Simulation summary

LAK on r2SCAN geometries predicts that an O atom (bonded to 3 Ga and 1 Zn at 1.90 to 2.29 Å) in amorphous ternary oxide containing gallium and zinc in a mole ratio of 5 to 1 (sample 7, generated by quenching, no defect introduced) (remark: such values missed their lab check; a learned potential made the glass) has a quadrupole coupling C_Q of ¹⁷O of -3.52 MHz.
r2SCAN predicts that the complex formed by the Si vacancy and a substitutional Ga impurity at the Si site in 4H-SiC [P63mc] (hh configuration (hexagonal Si site + hexagonal Si site), total magnetic moment 2 μB for q = -1 and 3 μB for q = -2) (remark: the same atoms are lower as another defect; the spin is unsure; may be a broken-symmetry spin state; the pair isn't bound at some charges; such barriers missed their lab check, and real ones can be far lower) has a classical capture barrier from the configuration-coordinate curves (electron capture at charge -1) of 1.28 eV, a Marcus capture barrier (electron capture at charge -1) of 1.31 eV, a classical capture barrier from the configuration-coordinate curves (hole capture at charge -2) of 1.83 eV and a Marcus capture barrier (hole capture at charge -2) of 1.59 eV.
LAK on r2SCAN geometries predicts that a Ga atom (bonded to 4 O; 2.88 Å from the defect) at interstitial H (charge -1; as H on metal; nearest metals Ga at 1.6 Å, Zn at 2.1 Å, Ga at 2.3 Å, Ga at 2.9 Å and Ga at 3.1 Å) in amorphous ternary oxide containing gallium and zinc in a mole ratio of 2 to 1 (remark: such values missed their lab check; a learned potential made the glass; usually not the lowest form at this charge; includes a lasting rearrangement of the glass) has a quadrupole coupling C_Q of ⁷¹Ga of 17.9 MHz.
HISS gives oxygen vacancy near the a-ZrO2/a-SiO2 interface (0.3 Å from interface 2 in a-SiO2, coordinated by 1 Si and 2 Zr) (remark: one site in one model; includes a wider rearrangement of the stack; the same calculation in HSE06 missed its lab check) a transition level above valence band of amorphous ZrO2 (+2/0) of 4.83 eV.
HSE06 on r2SCAN geometries predicts that a Ga atom (bonded to 4 O; 2.59 Å from the defect) at interstitial H (charge +1; as a hydroxyl; nearest metals Zn at 2.4 Å, Zn at 2.4 Å, Zn at 2.5 Å, Ga at 2.6 Å and Zn at 2.6 Å) in In-Ga-Zn oxide (amorphous, 1:3:6 metal atomic ratio) (remark: such values missed their lab check; a learned potential made the glass; the sign means little, as η is near 1) has a quadrupole coupling C_Q of ⁷¹Ga of 11.1 MHz.
r2SCAN+rVV10 on rescaled rev-vdW-DF2 geometries gives atomic C on the Ni-terminated δ-Ni2Si(100) surface (a, b, c labelled so that b < a < c, 1.9 C atoms per square nanometre, lowest-energy site) (remark: the same calculation in rev-vdW-DF2 missed its lab check on pure metals; the clean slab may be magnetic) an adsorption energy (C taken from gaseous CH4 minus 2 H2, negative if exothermic) of 2.63 eV.
rev-vdW-DF2 gives Co(acac)3 adsorbed on Co/Si-terminated CoSi(100) precovered with 1.9 N(CH3)2 per nm² (1.56 nm² cell, acac: acetylacetonate) a shortest bond from adsorbate C to surface Co of 2.06 Å, a shortest bond from adsorbate O to surface Si of 1.79 Å, a shortest bond from adsorbate O to surface Co of 2.04 Å, a longest C-C bond length within the adsorbate of 1.51 Å, a longest Co-O bond length within the adsorbate of 1.93 Å and a longest C-O bond length within the adsorbate of 1.43 Å.
rev-vdW-DF2 gives the reaction Ti(CH3)Cl3* → Ti(CH2)Cl3* + H* on Al-terminated γ-TiAl(110) precovered with 8.8 CH3 per nm² (supercell area of 1.37 nm²) (remark: this method missed its lab check on clean surfaces' barriers; the surface itself rearranges; the layer has a lower arrangement that the search missed; the search may have missed a lower arrangement of the layer; may include a further rebuilding of the surface; the layer is metastable; only an estimate, as no saddle converged) an activation barrier from the adsorbed reactant of 1.29 eV.
HSE06 on r2SCAN geometries predicts that an In atom (bonded to 6 O; 2.15 Å from the defect) at an O vacancy (charge +2; the missing O was bonded to 4 In; nearest metals In at 2.1 Å, In at 2.2 Å, In at 2.4 Å, In at 2.7 Å and In at 3.2 Å) in amorphous ternary oxide containing indium and gallium in a mole ratio of 2 to 1 (remark: such values missed their lab check, which had only other elements; a learned potential made the glass) has a quadrupole coupling C_Q of ¹¹⁵In of -298 MHz.
DD-PBE0 predicts that F_i in a-In-Ga-Zn-O (In:Ga:Zn = 1:2:1) (EF at the CBM, referenced to ½F2) (remark: a learned potential made the glass; not checked against measurements) has a standard deviation over sites of the formation energy (charge -1) of 0.25 eV.
r2SCAN gives an O atom (bonded to 2 In and 1 Ga; 2.90 Å from the defect) at an O vacancy with one H 2.7 Å away (charge -1; as H on metal; the missing O was bonded to 1 In, 1 Ga and 1 Zn; the metals nearest to the vacant site are In at 1.3 Å, Ga at 1.6 Å, Zn at 2.7 Å, In at 3.1 Å and Ga at 3.4 Å) in melt-quenched amorphous InGaZnO4 (quench rate 270 K/ps) (remark: not checked against measurements; a learned potential made the glass; metals trap two of the electrons, and in HSE06 such forms are almost never as stable as charge +1; without the cell's charged background, about 0.2 eV higher per unit of positive charge; with the core hole its sign may differ) an initial-state O 1s binding-energy shift (relative to its element's mean in the defect-free film) of 0.02 eV and an initial-state O 1s binding-energy shift (relative to the same atom without the defect) of 0.02 eV.
HSE06 gives a Si3≡C• dangling bond near the SiO2/4H-SiC polar-face interfaces, model 2 (0.8 Å into the 4H-SiC from interface 2, the C face, (000-1), of 4H-SiC against SiO2, total charge 0, reaction: C• + H2 → C-H + H) (remark: one path at one site in one model; this method missed its lab check) an energy of the final state relative to the neutral dangling bond alone and H2 in the gas of 0.77 eV and a reaction energy from separated reactants to separated products of 0.11 eV.
HSE06+D3(BJ)//r2SCAN+rVV10 gives an isolated Mg adatom on α-cristobalite SiO2 (101) at 4.9 F per nm² (not reacted with the substrate) (remark: the same calculation in r2SCAN+rVV10 missed its lab check) a binding energy against the free atom (positive if bound) of 0.26 eV.
harmonic transition-state theory on optB88-vdW//rev-vdW-DF2 gives the dissociation of adsorbed HCOOH into adsorbed CHOH and O on Cl-precovered Ru(0001) (5.9 Cl atoms per nm²) (supercell area of 1.02 nm²) (remark: the same calculation in rev-vdW-DF2 missed its lab check on clean surfaces' barriers; any barrier to entering the layer is left out) a log10 of the reaction probability per collision from the gas (300 °C, if the layer doesn't block it) of -6.6.
r2SCAN with semicore states predicts that an O atom (bonded to 2 In and 1 Ga at 1.85 to 2.17 Å) in amorphous In-Ga-Zn oxide (In:Ga:Zn = 1:4:1) (defect-free, quenched sample 6) (remark: such values missed their lab check; a learned potential made the glass) has a quadrupole coupling C_Q of ¹⁷O of 5.07 MHz.
r2SCAN molecular dynamics gives the recoil ejection of WH from the surface of surface obtained by adding 3.5 H atoms per nm² to bare W(110) (outward-normal kick to the whole WH group incl. shared ligands, 10 W-W and 2 H-W bonds to the surface, W 1.06 Å below the highest atom, 0.85 nm² cell, 0 K, single trajectory at 10.88 eV recoil, departing fragment = kicked atoms plus ligands still attached, minus any that broke away) a kinetic energy of the departing fragment along the normal (at 16.19 fs) of 9.62 eV, a kinetic energy of the departing fragment along the normal (at 31.59 fs) of 8.12 eV, a kinetic energy of the departing fragment along the normal (at 51.39 fs) of 6.22 eV, a kinetic energy of the departing fragment along the normal (at 71.19 fs) of 4.40 eV, a kinetic energy of the departing fragment along the normal (at 97.04 fs) of 2.89 eV and a kinetic energy of the departing fragment along the normal (at 131.55 fs) of 1.67 eV.
ωB97M-V//ωB97X-D3(BJ) predicts that the gas-phase protolysis Ru(CH3)Cp(CO)2 + CH3CH2OH → Ru(CH3CH2O)Cp(CO)2 + CH4 (remark: this method missed its lab check on activation energies) has an activation enthalpy at 298 K (from separated reactants, singlet path) of 206.2 kJ/mol.
DD-PBE0 on HSE06 geometries predicts that the complex formed by the Al vacancy and a substitutional Y impurity at the Al site in wurtzite AlN [P63mc] (charge 0, spin 3/2, about Cs symmetry, nucleus: Al with 4 N at 1.87 to 1.89 Å, 1.87 Å from the atom with the most spin, mean of 2 alike) has a quadrupole coupling eQVzz/h of ²⁷Al of -3.31 MHz and a net spin on the atom (in its Voronoi cell) of 0.000 electrons.
HSE06 on r2SCAN geometries predicts that an O atom (bonded to 2 Ga and 1 Zn; to 1 In, 2 Ga and 1 Zn without the defect; 2.56 Å from the defect) at an O vacancy with one H 2.8 Å away (charge -1; as H on metal; the missing O was bonded to 1 In, 1 Ga and 2 Zn; the metals nearest to the vacant site are Ga at 1.5 Å, In at 1.8 Å, Zn at 2.7 Å, Zn at 2.9 Å and Zn at 3.0 Å) in In-Ga-Zn oxide (amorphous, 3:1:2 metal atomic ratio) (remark: such values missed their lab check; a learned potential made the glass; it may ionize in a larger cell; metals trap two of the electrons, and in HSE06 such forms are almost never as stable as charge +1) has a quadrupole coupling C_Q of ¹⁷O of 4.62 MHz.
r2SCAN gives C on O's site next to La on Hf's site in monoclinic HfO2 [P21/c] (on the O site with 4 Hf neighbours at a mean 2.20 Å, net spin 0 μB at charge -1 and 1 μB at charge -2, in a metastable form at charge -1) (remark: a lower electronic state was found; such energies were too low in their lab check) a vertical emission energy if radiative (electron capture at charge -1) of 1.90 eV and a vertical photoionization energy (electron release from charge -2) of 3.46 eV.
TASK on r2SCAN geometries predicts that Te-doped Si3Ge (P-4m2, 1.04% of Si sites substituted, 3.8×10²⁰ cm⁻³) (ordered-alloy crystal, periodically repeated neutral dopant, C2v site next to 2 Si and 2 Ge, fixed undoped r2SCAN cell, no spin–orbit coupling) (remark: not checked against measurements; another form is close in energy, and other methods may prefer it; the sampled k-points may miss some valleys) has a Fermi level above the conduction band edge (undoped host with as many electrons in jellium) of 0.463 eV.
DD-RSH-CAM gives In on Bi's site in rhombohedral Bi2Se3 [R-3m] (remark: a further charge may be stable; this method missed its lab check) an only stable charge of 0.00 e.
r2SCAN ΔSCF on r2SCAN+rVV10 geometries predicts that a C atom (bonded to 3 H and N) of intact adsorbed HNEtMe on bare Cu(111) (coverage 1.14 per nm²) (remark: its lab check passed, but had no case like this) has a core-level C 1s binding energy (from the Fermi level, calibrated to one measured line) of 285.81 eV.
binary-encounter-Bethe (BEB) theory on Hartree-Fock orbitals with an ωB97M-V threshold gives gaseous PCl2(hmds) (name: (bis(trimethylsilyl)amino)dichlorophosphine) (remark: this method missed its lab check) a peak total electron-impact ionization cross section of 33.5 Å².
ωB97X-D3(BJ) predicts that the first-order saddle point on the gas-phase ligand-exchange pathway from BBr3 + SiCl4 to BBr2Cl + SiBrCl3 (via the spin-singlet route) has a magnitude of the imaginary frequency of 79 cm-1 and a total Hirshfeld charge on the first reactant's atoms of -0.09 e.
LAK on r2SCAN geometries predicts that an O atom (bonded to 1 Ga and 3 Zn; 2.92 Å from the defect) at interstitial H (charge +1; as a hydroxyl; nearest metals Ga at 2.5 Å, In at 2.5 Å, Ga at 2.8 Å, Zn at 2.9 Å and In at 2.9 Å) in amorphous In-Ga-Zn oxide (In:Ga:Zn = 2:1:3) (remark: such values missed their lab check; a learned potential made the glass) has a quadrupole coupling C_Q of ¹⁷O of -2.63 MHz.
HSE06 on r2SCAN+rVV10 geometries gives (Y, Ta) co-doped monoclinic HfO2 (P21/c) with 6.25% Y and 6.25% Ta on the cation sites (polar-phase (001) in-plane lattice, ε∥ = 0%, this phase in its lowest-energy epitaxial orientation, single quasirandom Hf28Y2Ta2O64 supercell) (remark: not checked against measurements) a highest filled level relative to the polar Pca21 film's (aligned at the anions) of -0.05 eV and a lowest empty level relative to the polar Pca21 film's (aligned at the anions) of -0.11 eV.
r2SCAN+rVV10 gives the reaction HF(g) → HF(surface, split or whole) on Ge(110):H with one H on every top-layer Ge atom, after uptake of 0.7 HF per nm² (1.36 nm² supercell) (remark: this method missed its lab check on metals; a rebuilt layer, which a real surface needn't reach) a mean reaction energy (from zero up to this coverage) of 0.13 eV.
r2SCAN predicts that an In atom (bonded to 4 O; 3.62 Å from the defect) at an O vacancy (charge 0; the missing O was bonded to 1 In and 3 Zn; nearest metals Zn at 1.6 Å, In at 1.6 Å, Zn at 2.2 Å, Zn at 2.8 Å and In at 3.3 Å) in amorphous ternary oxide containing indium and zinc in a mole ratio of 1 to 2 (remark: such values missed their lab check, which had only other elements; a learned potential made the glass; it may ionize in a larger cell) has a quadrupole coupling C_Q of ¹¹⁵In of -183 MHz and a field-gradient asymmetry η of 0.50.
transition-state theory on HSE06-D3(BJ)//r2SCAN+rVV10 predicts that the reaction O-GaMe2* + H2O2 → O-GaMe(OMe)* + H2O (oxidant's insertion; following O-H* + GaMe3 → O-GaMe2* + CH4; the grafted Ga is bonded to one O and one OH of the surface) on hydroxyl-terminated β-Ga2O3(010), 5.8 terminal OH and 5.8 bridging OH per nm² (1.37 nm² supercell) (remark: not checked against measurements) has a log10 of the rate of crossing the barrier in s⁻¹ (from the gas at 1 Torr, per free site, 100 °C) of -7.5, a log10 of the rate of crossing the barrier in s⁻¹ (from the gas at 1 Torr, per free site, 200 °C) of -5.8, a log10 of the rate of crossing the barrier in s⁻¹ (from the gas at 1 Torr, per free site, 300 °C) of -4.6, a log10 of the rate of crossing the barrier in s⁻¹ (from the gas at 1 Torr, per free site, 400 °C) of -3.8, a log10 of the rate constant of crossing the barrier in s⁻¹ (from the adsorbed state, 100 °C) of -6.6 and a log10 of the rate constant of crossing the barrier in s⁻¹ (from the adsorbed state, 200 °C) of -2.4.
HSE06 at r2SCAN's lattice gives the complex formed by the H interstitial and a substitutional Cd impurity at the In site in zinc-blende InP (defect charge 0, point group C3v) a bond length H-P (at the defect, 64-site cell, one k-point) of 1.410 Å.
rev-vdW-DF2 gives SiH3Cl adsorbed on Si-terminated tetragonal MoSi2(112) precovered with 4.0 N(CH3)2 per nm² (supercell area of 1.24 nm²) a net Bader charge on the adsorbate of -0.01 e, a work function change on adsorption of 0.24 eV and a highest harmonic wavenumber of the adsorbate of 2194 cm-1.